Relaxed structures from a DFT study of the Ga vacancy at the perfect basal screw dislocation in GaN (P63mc)

They can include metastable forms and reference structures, such as a clean host or a free molecule. Learned potentials proposed many of the starting structures, and made any amorphous part.

The defect in the perfect supercell (Ga287N288, charge +1), relaxed in r2SCAN:
575
Lattice="16.5425 -15.5511 0 16.5425 15.5511 0 0 0 12.7345" pbc="T T T"
N 18.383 -13.36 0.003
Ga 14.693 -12.948 0.001
N 14.703 -11.004 0
N 20.227 -11.003 0
Ga 12.86 -10.367 0
Ga 18.381 -10.371 0.001
N 12.867 -8.417 0
N 18.38 -8.422 0
N 23.893 -8.418 0
Ga 9.192 -7.781 0
Ga 14.703 -7.775 0
Ga 20.218 -7.776 0
N 9.192 -5.828 0
N 14.705 -5.826 0
N 20.217 -5.826 0
N 25.731 -5.827 0
Ga 7.355 -5.192 -0.001
Ga 12.867 -5.187 0
Ga 18.38 -5.185 0
Ga 23.893 -5.187 0
N 7.351 -3.236 -0.001
N 12.867 -3.235 -0.001
N 18.38 -3.234 0
N 23.893 -3.235 0
N 29.405 -3.237 0
Ga 9.193 -2.599 -0.001
Ga 14.705 -2.595 0
Ga 20.218 -2.594 0
Ga 25.729 -2.598 0
N 9.191 -0.645 -0.001
N 14.705 -0.643 0
N 20.218 -0.642 0
N 25.73 -0.644 0
N 31.233 -0.646 0.001
Ga 12.868 -0.005 -0.001
Ga 18.38 -0.004 0
Ga 23.891 -0.005 0
Ga 29.387 -0.004 0.001
N 7.352 1.948 -0.001
N 12.866 1.948 0
N 18.38 1.949 0
N 23.894 1.948 0
N 29.407 1.948 0
Ga 3.73 2.596 0
Ga 9.196 2.587 -0.001
Ga 14.705 2.586 0
Ga 20.218 2.586 0
Ga 25.73 2.587 0
N 9.19 4.539 0
N 14.703 4.54 0
N 20.219 4.541 0
N 25.734 4.539 0
Ga 7.355 5.183 0
Ga 12.865 5.176 0
Ga 18.38 5.176 0
Ga 23.895 5.177 0
N 12.863 7.13 0
N 18.381 7.133 0
N 23.897 7.13 0
Ga 9.19 7.771 0
Ga 14.701 7.762 0
Ga 20.22 7.764 -0.001
N 14.699 9.717 0
N 20.22 9.724 -0.001
Ga 18.381 10.34 -0.001
Ga 12.861 10.358 0
Ga 14.697 12.943 0
N 15.612 -13.597 1.593
Ga 17.434 -12.954 1.637
N 11.947 -11.011 1.592
N 17.457 -11.002 1.6
Ga 15.614 -10.362 1.595
Ga 21.144 -10.361 1.597
N 10.111 -8.419 1.591
N 15.623 -8.415 1.592
N 21.137 -8.415 1.592
Ga 11.947 -7.778 1.592
Ga 17.461 -7.775 1.591
Ga 22.977 -7.776 1.592
N 6.437 -5.83 1.591
N 11.949 -5.827 1.591
N 17.462 -5.826 1.591
N 22.974 -5.825 1.592
Ga 10.111 -5.19 1.591
Ga 15.624 -5.186 1.592
Ga 21.137 -5.185 1.591
Ga 26.648 -5.19 1.592
N 4.596 -3.247 1.596
N 10.11 -3.236 1.591
N 15.624 -3.234 1.591
N 21.136 -3.234 1.591
N 26.649 -3.236 1.592
Ga 6.437 -2.604 1.592
Ga 11.949 -2.597 1.591
Ga 17.461 -2.594 1.591
Ga 22.974 -2.596 1.592
Ga 28.484 -2.601 1.593
N 6.441 -0.645 1.595
N 11.948 -0.644 1.591
N 17.462 -0.642 1.591
N 22.974 -0.643 1.592
N 28.484 -0.645 1.594
Ga 4.613 0.018 1.635
Ga 10.113 -0.005 1.591
Ga 15.624 -0.004 1.591
Ga 21.136 -0.004 1.592
Ga 26.643 -0.005 1.593
Ga 32.113 0.017 1.585
N 10.109 1.947 1.591
N 15.623 1.949 1.591
N 21.137 1.949 1.591
N 26.65 1.947 1.592
N 4.602 1.955 1.601
Ga 6.45 2.594 1.595
Ga 11.949 2.586 1.591
Ga 17.461 2.586 1.591
Ga 22.974 2.586 1.592
Ga 28.484 2.589 1.593
N 6.435 4.542 1.592
N 11.946 4.539 1.592
N 17.461 4.541 1.591
N 22.977 4.54 1.592
Ga 10.11 5.179 1.592
Ga 15.623 5.176 1.592
Ga 21.138 5.176 1.591
Ga 26.65 5.179 1.592
N 10.107 7.131 1.592
N 15.622 7.131 1.592
N 21.139 7.132 1.591
Ga 11.945 7.768 1.592
Ga 17.46 7.764 1.592
Ga 22.979 7.766 1.591
N 11.944 9.723 1.592
N 17.46 9.724 1.592
Ga 15.615 10.347 1.592
Ga 21.143 10.348 1.596
N 15.616 12.303 1.589
Ga 17.458 12.908 1.592
N 0.8 -0.717 1.789
N 18.386 -13.596 3.192
Ga 14.691 -12.958 3.194
N 14.703 -11.01 3.186
N 20.219 -11.003 3.185
Ga 12.862 -10.369 3.185
Ga 18.383 -10.361 3.191
N 12.867 -8.418 3.184
N 18.381 -8.415 3.184
N 23.893 -8.418 3.184
Ga 9.192 -7.782 3.184
Ga 14.703 -7.776 3.185
Ga 20.219 -7.774 3.185
N 9.192 -5.828 3.183
N 14.705 -5.826 3.184
N 20.218 -5.824 3.184
N 25.731 -5.827 3.184
Ga 7.356 -5.192 3.184
Ga 12.867 -5.187 3.183
Ga 18.38 -5.185 3.183
Ga 23.893 -5.187 3.184
N 7.353 -3.237 3.183
N 12.867 -3.235 3.183
N 18.38 -3.234 3.183
N 23.893 -3.235 3.184
N 29.406 -3.237 3.184
Ga 3.679 -2.606 3.185
Ga 9.194 -2.6 3.183
Ga 14.705 -2.595 3.183
Ga 20.218 -2.595 3.183
Ga 25.73 -2.598 3.184
N 3.681 -0.645 3.191
N 9.194 -0.646 3.183
N 14.705 -0.643 3.183
N 20.218 -0.642 3.183
N 25.73 -0.644 3.185
N 31.235 -0.646 3.19
Ga 1.869 0.018 3.216
Ga 7.365 -0.004 3.191
Ga 12.868 -0.005 3.183
Ga 18.38 -0.004 3.183
Ga 23.891 -0.005 3.184
Ga 29.391 -0.005 3.187
N 7.355 1.948 3.186
N 12.866 1.948 3.183
N 18.38 1.949 3.183
N 23.894 1.948 3.184
N 29.404 1.947 3.185
Ga 3.682 2.605 3.19
Ga 9.197 2.588 3.185
Ga 14.705 2.586 3.183
Ga 20.218 2.586 3.183
Ga 25.73 2.587 3.184
N 9.19 4.54 3.184
N 14.703 4.54 3.184
N 20.219 4.541 3.183
N 25.734 4.539 3.184
Ga 7.356 5.183 3.186
Ga 12.866 5.177 3.184
Ga 18.38 5.176 3.184
Ga 23.895 5.177 3.184
N 12.864 7.131 3.184
N 18.38 7.132 3.184
N 23.896 7.131 3.184
Ga 9.19 7.771 3.184
Ga 14.702 7.765 3.185
Ga 20.22 7.763 3.185
N 14.701 9.72 3.186
N 20.221 9.718 3.185
Ga 18.383 10.347 3.188
Ga 12.862 10.358 3.184
N 18.385 12.304 3.185
Ga 14.699 12.946 3.184
N 15.624 -13.604 4.775
Ga 17.457 -12.956 4.786
N 11.947 -11.012 4.776
N 17.461 -11.009 4.777
Ga 15.621 -10.367 4.777
Ga 21.141 -10.364 4.779
N 10.111 -8.42 4.775
N 15.624 -8.418 4.776
N 21.137 -8.416 4.776
Ga 11.948 -7.779 4.776
Ga 17.46 -7.774 4.777
Ga 22.976 -7.777 4.776
N 6.435 -5.828 4.775
N 11.949 -5.827 4.775
N 17.461 -5.825 4.775
N 22.974 -5.826 4.775
Ga 10.112 -5.19 4.775
Ga 15.623 -5.185 4.775
Ga 21.137 -5.185 4.776
Ga 26.649 -5.19 4.776
N 4.597 -3.237 4.774
N 10.111 -3.236 4.774
N 15.623 -3.234 4.775
N 21.136 -3.234 4.775
N 26.65 -3.236 4.776
Ga 6.438 -2.601 4.775
Ga 11.95 -2.597 4.775
Ga 17.461 -2.594 4.775
Ga 22.974 -2.596 4.776
Ga 28.486 -2.601 4.776
N 0.918 -0.646 4.781
N 6.437 -0.646 4.776
N 11.95 -0.644 4.775
N 17.462 -0.642 4.775
N 22.974 -0.643 4.776
N 28.486 -0.646 4.779
Ga 4.607 -0.004 4.785
Ga 10.115 -0.005 4.776
Ga 15.624 -0.004 4.775
Ga 21.136 -0.004 4.775
Ga 26.645 -0.006 4.777
Ga 32.161 -0.005 4.777
N 4.596 1.949 4.775
N 10.11 1.947 4.776
N 15.623 1.949 4.775
N 21.137 1.949 4.775
N 26.65 1.947 4.776
Ga 6.438 2.591 4.777
Ga 11.95 2.587 4.775
Ga 17.461 2.586 4.775
Ga 22.974 2.586 4.775
Ga 28.484 2.588 4.778
N 6.433 4.541 4.776
N 11.947 4.54 4.775
N 17.461 4.54 4.775
N 22.976 4.539 4.775
Ga 10.111 5.179 4.776
Ga 15.623 5.176 4.776
Ga 21.138 5.176 4.776
Ga 26.65 5.179 4.776
N 10.108 7.132 4.775
N 15.622 7.131 4.776
N 21.139 7.13 4.776
Ga 11.946 7.769 4.776
Ga 17.46 7.765 4.776
Ga 22.978 7.768 4.775
N 11.945 9.723 4.776
N 17.46 9.721 4.776
Ga 15.621 10.357 4.776
Ga 21.141 10.357 4.776
N 15.624 12.315 4.774
Ga 17.461 12.945 4.775
N 18.384 -13.604 6.368
Ga 14.7 -12.963 6.368
N 14.705 -11.012 6.368
N 20.218 -11.009 6.367
Ga 12.865 -10.371 6.367
Ga 18.382 -10.365 6.368
N 12.868 -8.419 6.367
N 18.38 -8.417 6.367
N 23.893 -8.418 6.367
Ga 9.192 -7.782 6.367
Ga 14.704 -7.777 6.367
Ga 20.218 -7.774 6.367
N 9.193 -5.828 6.367
N 14.706 -5.826 6.367
N 20.218 -5.825 6.367
N 25.731 -5.827 6.367
Ga 7.356 -5.192 6.367
Ga 12.868 -5.188 6.367
Ga 18.38 -5.184 6.367
Ga 23.893 -5.187 6.367
N 7.355 -3.237 6.366
N 12.867 -3.235 6.367
N 18.38 -3.233 6.367
N 23.893 -3.235 6.367
N 29.409 -3.237 6.367
Ga 3.679 -2.603 6.366
Ga 9.194 -2.599 6.366
Ga 14.705 -2.595 6.367
Ga 20.217 -2.595 6.367
Ga 25.73 -2.598 6.367
N 3.678 -0.646 6.366
N 9.194 -0.645 6.366
N 14.705 -0.643 6.367
N 20.218 -0.642 6.367
N 25.73 -0.645 6.368
N 31.247 -0.645 6.368
Ga 1.846 -0.003 6.367
Ga 7.361 -0.006 6.366
Ga 12.869 -0.005 6.367
Ga 18.38 -0.004 6.367
Ga 23.891 -0.005 6.367
Ga 29.405 -0.006 6.367
N 7.354 1.947 6.367
N 12.867 1.948 6.367
N 18.38 1.949 6.367
N 23.894 1.948 6.367
N 29.409 1.947 6.367
Ga 3.68 2.593 6.367
Ga 9.194 2.588 6.367
Ga 14.705 2.586 6.367
Ga 20.218 2.586 6.367
Ga 25.729 2.587 6.367
N 9.19 4.54 6.367
N 14.704 4.54 6.367
N 20.219 4.539 6.367
N 25.733 4.539 6.367
Ga 7.355 5.182 6.367
Ga 12.866 5.178 6.367
Ga 18.381 5.176 6.367
Ga 23.895 5.177 6.367
N 12.865 7.132 6.367
N 18.381 7.13 6.367
N 23.896 7.131 6.367
Ga 9.19 7.771 6.367
Ga 14.703 7.768 6.367
Ga 20.22 7.766 6.367
N 14.703 9.723 6.367
N 20.219 9.722 6.366
Ga 12.864 10.359 6.367
Ga 18.381 10.356 6.367
N 18.382 12.313 6.366
Ga 14.702 12.95 6.367
Ga 17.458 -12.957 7.95
Ga 4.608 -0.004 7.947
N 15.624 -13.604 7.96
N 11.948 -11.012 7.959
N 17.461 -11.01 7.958
Ga 15.621 -10.367 7.958
Ga 21.141 -10.365 7.956
N 10.111 -8.42 7.959
N 15.624 -8.418 7.959
N 21.137 -8.416 7.959
Ga 11.948 -7.779 7.958
Ga 17.46 -7.775 7.958
Ga 22.976 -7.777 7.958
N 6.435 -5.829 7.958
N 11.949 -5.827 7.959
N 17.462 -5.825 7.959
N 22.974 -5.826 7.959
Ga 10.112 -5.19 7.958
Ga 15.623 -5.186 7.959
Ga 21.137 -5.185 7.959
Ga 26.649 -5.19 7.959
N 4.598 -3.238 7.957
N 10.111 -3.237 7.958
N 15.623 -3.234 7.959
N 21.136 -3.234 7.959
N 26.65 -3.236 7.959
Ga 6.438 -2.602 7.957
Ga 11.95 -2.597 7.958
Ga 17.461 -2.595 7.959
Ga 22.974 -2.596 7.959
Ga 28.486 -2.601 7.958
N 0.919 -0.647 7.952
N 6.438 -0.646 7.956
N 11.95 -0.644 7.958
N 17.462 -0.642 7.959
N 22.974 -0.643 7.959
N 28.487 -0.646 7.957
Ga 10.116 -0.006 7.957
Ga 15.624 -0.004 7.959
Ga 21.136 -0.005 7.959
Ga 26.646 -0.006 7.958
Ga 32.162 -0.006 7.958
N 4.597 1.948 7.958
N 10.111 1.947 7.958
N 15.623 1.949 7.959
N 21.137 1.949 7.959
N 26.65 1.947 7.959
Ga 6.439 2.59 7.957
Ga 11.95 2.587 7.958
Ga 17.461 2.586 7.959
Ga 22.974 2.586 7.959
Ga 28.484 2.588 7.957
N 6.433 4.541 7.959
N 11.947 4.54 7.958
N 17.461 4.54 7.959
N 22.977 4.539 7.959
Ga 10.111 5.179 7.958
Ga 15.623 5.176 7.958
Ga 21.138 5.175 7.958
Ga 26.651 5.179 7.959
N 10.108 7.132 7.959
N 15.622 7.131 7.958
N 21.139 7.13 7.957
Ga 11.946 7.769 7.958
Ga 17.46 7.764 7.957
Ga 22.978 7.767 7.958
N 11.945 9.723 7.958
N 17.46 9.72 7.957
Ga 15.621 10.357 7.958
Ga 21.141 10.356 7.957
N 15.624 12.315 7.96
Ga 17.462 12.944 7.957
N 18.387 -13.598 9.543
Ga 14.692 -12.959 9.542
N 20.219 -11.004 9.55
Ga 12.863 -10.369 9.55
Ga 18.383 -10.362 9.545
Ga 14.704 -7.776 9.55
Ga 20.219 -7.774 9.55
Ga 7.356 -5.193 9.549
N 7.354 -3.238 9.549
Ga 3.68 -2.608 9.547
Ga 9.195 -2.6 9.55
N 3.683 -0.647 9.541
N 9.195 -0.646 9.549
N 31.238 -0.647 9.547
Ga 1.871 0.016 9.518
Ga 7.366 -0.004 9.54
Ga 29.393 -0.005 9.549
N 7.356 1.947 9.547
Ga 3.682 2.603 9.544
Ga 9.197 2.588 9.549
Ga 7.356 5.182 9.549
N 23.897 7.13 9.55
Ga 14.702 7.765 9.549
Ga 20.221 7.762 9.549
N 14.701 9.72 9.548
N 20.221 9.716 9.547
Ga 18.384 10.345 9.544
N 18.387 12.302 9.546
N 14.704 -11.01 9.55
N 12.867 -8.419 9.551
N 18.38 -8.416 9.551
N 23.893 -8.418 9.55
Ga 9.192 -7.782 9.55
N 9.193 -5.828 9.55
N 14.705 -5.826 9.551
N 20.218 -5.825 9.551
N 25.731 -5.827 9.55
Ga 12.867 -5.187 9.55
Ga 18.38 -5.185 9.551
Ga 23.893 -5.187 9.55
N 12.867 -3.235 9.55
N 18.38 -3.234 9.551
N 23.893 -3.235 9.551
N 29.407 -3.237 9.551
Ga 14.705 -2.595 9.551
Ga 20.217 -2.595 9.551
Ga 25.73 -2.598 9.55
N 14.705 -0.643 9.551
N 20.218 -0.642 9.551
N 25.731 -0.644 9.55
Ga 12.868 -0.005 9.55
Ga 18.38 -0.004 9.551
Ga 23.891 -0.005 9.55
N 12.866 1.948 9.55
N 18.38 1.949 9.551
N 23.894 1.948 9.551
N 29.405 1.947 9.55
Ga 14.705 2.586 9.55
Ga 20.218 2.586 9.551
Ga 25.73 2.587 9.55
N 9.19 4.54 9.55
N 14.704 4.54 9.55
N 20.219 4.54 9.55
N 25.734 4.539 9.551
Ga 12.866 5.177 9.55
Ga 18.38 5.176 9.55
Ga 23.895 5.177 9.55
N 12.864 7.131 9.55
N 18.38 7.131 9.55
Ga 9.19 7.771 9.55
Ga 12.862 10.358 9.55
Ga 14.7 12.946 9.55
N 0.803 -0.721 10.944
N 15.613 -13.598 11.143
Ga 17.436 -12.959 11.101
N 11.948 -11.011 11.143
N 17.458 -11.006 11.137
Ga 15.616 -10.363 11.141
Ga 21.145 -10.362 11.137
N 10.111 -8.419 11.142
N 15.624 -8.416 11.142
N 21.137 -8.415 11.142
Ga 11.947 -7.778 11.142
Ga 17.462 -7.776 11.143
Ga 22.977 -7.776 11.142
N 6.437 -5.831 11.142
N 11.949 -5.827 11.142
N 17.462 -5.826 11.143
N 22.974 -5.826 11.143
Ga 10.111 -5.19 11.142
Ga 15.624 -5.186 11.142
Ga 21.137 -5.185 11.143
Ga 26.648 -5.19 11.142
N 4.597 -3.248 11.135
N 10.11 -3.236 11.142
N 15.624 -3.234 11.142
N 21.136 -3.234 11.143
N 26.649 -3.236 11.143
Ga 6.437 -2.604 11.139
Ga 11.949 -2.597 11.142
Ga 17.461 -2.594 11.142
Ga 22.974 -2.596 11.142
Ga 28.484 -2.601 11.142
N 6.444 -0.646 11.136
N 11.948 -0.644 11.142
N 17.461 -0.642 11.143
N 22.974 -0.643 11.142
N 28.485 -0.645 11.142
Ga 4.617 0.017 11.096
Ga 10.113 -0.006 11.142
Ga 15.624 -0.004 11.142
Ga 21.136 -0.004 11.142
Ga 26.644 -0.006 11.142
N 10.109 1.947 11.142
N 15.623 1.949 11.142
N 21.137 1.949 11.142
N 26.65 1.947 11.143
N 4.602 1.954 11.133
Ga 6.45 2.593 11.138
Ga 11.949 2.586 11.142
Ga 17.461 2.586 11.142
Ga 22.974 2.586 11.142
Ga 28.484 2.589 11.142
N 6.435 4.542 11.141
N 11.946 4.539 11.142
N 17.461 4.541 11.143
N 22.977 4.54 11.142
Ga 10.11 5.179 11.142
Ga 15.623 5.176 11.142
Ga 21.138 5.176 11.142
Ga 26.65 5.179 11.142
N 10.107 7.131 11.142
N 15.622 7.131 11.142
N 21.139 7.131 11.142
Ga 11.945 7.768 11.142
Ga 17.46 7.763 11.142
Ga 22.979 7.765 11.142
N 11.945 9.723 11.142
N 17.46 9.724 11.141
Ga 15.615 10.346 11.142
Ga 21.143 10.347 11.136
N 15.616 12.302 11.145
Ga 17.458 12.905 11.138
Ga 32.116 0.016 11.152
Ga 3.679 -2.642 12.732
N 3.907 -0.716 12.731
Ga 7.359 -0.005 12.733
N 18.38 12.323 12.732
